1. WNbO₄ (tungsten niobium oxide) (space group #109), cell parameters taken from WVO₄: LDA density of states within about 0.4 eV of the Fermi level 0.292 states/eV per atom
2. BaY2Se3 (space group P-3m1), P-3m1 order: r2SCAN density 5.592 g/cm³, mean distance to the nearest neighbour 2.981 Å, lattice constant a 4.237 Å, lattice constant c 21.09 Å
3. SrLaO₂Br (space group #107): TASK hole mass (harmonic mean over directions) 2.945 m_e
4. Zr2MoSi2 (space group P4/mbm): PBEsol volume 16.8 Å³ per atom
5. NaBaLaBr₆ (sodium barium lanthanum bromide) (space group #143): evGW0@r2SCAN calculated smallest direct gap 6.698 eV
6. SnPt2SSe5 (space group P3m1), -3.6% biaxial strain in the (0001) plane: r2SCAN+D3(BJ) volume 21.9 Å³ per atom
7. Fe-Rh-Zn compound FeRh₂Zn (space group #123): PBEsol density 10.38 g/cm³, mean distance to the nearest neighbour 2.561 Å, lattice constant a 2.975 Å, lattice constant c 5.910 Å, mean distance from the Zn site to its 14 nearest neighbours 2.752 Å
8. Sn₃TiS₆Se₂ (space group #5), ε_biax = +1.6% in the (100) plane: PET-OMat-S (machine-learned potential) energy relative to the unstrained cell 2.128 meV/atom, mean in-plane stress, positive in tension 0.828 GPa